First-principles data

rhombohedral Ba2AuN (R-3m) was studied in DFT-HSE06, where its calculated minimum direct band gap equals 1.157 eV.
Within GW (G₀W₀@r2SCAN), triclinic KGaBr6 (P1) (in the RbGaBr6 lattice) is found to have a calculated minimum direct band gap of 5.186 eV.